Simulation summary

HSE06+SOC predicts that a MgS/HgxMg1−xS (x = 0.125) heterostructure grown on GaAs(110) has an electron barrier from the first layer into the second of -0.690 eV, a hole barrier from the first layer into the second of -0.420 eV, a calculated first layer's gap of 4.53 eV and a calculated second layer's gap of 3.42 eV.

r2SCAN+rVV10 gives the cubic ZnTe(110)/orthorhombic Cu2ZnSiS4(010) interface a work of separation of 0.487 J/m², a shortest distance across of 2.54 Å and an interface dipole of 0.0489 eV.

r2SCAN+rVV10 gives Cmc21 Ca3Ti2O7(110) on P63mc ZnO(10-10), fit 2 a work of separation of 1.30 J/m², a shortest distance across of 1.98 Å and an interface dipole of -0.970 eV.

r2SCAN+rVV10 predicts that the cubic LaP(100)/trigonal BiPO4(10-10) interface has a shortest distance across of 2.35 Å.

r2SCAN+rVV10 gives NiAl(110)/ML MoSSe (S side down) a unrelaxed work of separation of 0.876 J/m², a spacing of 2.33 Å, a work function of the contact of 4.87 eV and a change of vacuum level on adding the sheet of -0.655 eV.

r2SCAN+rVV10 predicts that the tetragonal BaTe2(101)/cubic SrO(100) interface, coincidence cell 2 has a work of separation of 0.552 J/m², a shortest distance across of 2.06 Å and an interface dipole of 1.76 eV.

r2SCAN+rVV10 predicts that the cubic V3Sn(111)/tetragonal Pt2Si(101) interface has a work of separation of 4.19 J/m², a shortest distance across of 2.53 Å and a contact potential of -1.01 eV.

DFT-r2SCAN predicts that an amorphous SiO2/HfO2 gate stack with 75% Nd–25% Sr oxide dipole layer (remark: a learned potential made the glass) has a threshold shift of -0.916 V, an added thickness of 2.68 Å and an energy per cation from its crystalline oxide of -0.518 eV.

r2SCAN+rVV10 with HSE06 band edges predicts that R-3m BaGeF6(11-20) on P-3m1 HfS2(0001) has a valence offset (film less substrate) of -3.86 eV and a conduction offset (film less substrate) of 2.84 eV.

r2SCAN+rVV10 predicts that the orthorhombic Bi2GeO5(110)/orthorhombic LaAsTe(100) interface has a work of separation of 1.22 J/m², a shortest distance across of 2.37 Å and an interface dipole of 0.406 eV.

r2SCAN+rVV10 gives the rhombohedral LiPb(11-20)/W(110) [Im-3m] interface, coincidence cell 2 a work of separation of 2.52 J/m², a shortest distance across of 2.89 Å and a contact potential of -1.10 eV.

r2SCAN with HSE06 band edges predicts that ScY/a-SiO2 (remark: a learned potential made the glass; doubtful) has a hole barrier of 5.94 eV.

r2SCAN+rVV10 gives the cubic ScAl3(100)/orthorhombic V3B4(110) interface a work of separation of 3.19 J/m², a shortest distance across of 2.12 Å and a contact potential of -0.395 eV.

r2SCAN+rVV10 with HSE06 band edges predicts that hexagonal WS2(0001) on orthorhombic AgCd2GaS4(110) has a valence offset (film less substrate) of 0.934 eV and a conduction offset (film less substrate) of 0.212 eV.

r2SCAN+rVV10 gives the rhombohedral Bi3Se4(0001)/hexagonal ZnS(0001)B [4H polytype] interface, coincidence cell 2 a shortest distance across of 3.61 Å and an interface dipole of -0.0433 eV.

r2SCAN+rVV10 gives the monoclinic CuAl(10-1)/cubic NiSi2(110) interface a work of separation of 2.03 J/m², a shortest distance across of 2.23 Å and a contact potential of -0.171 eV.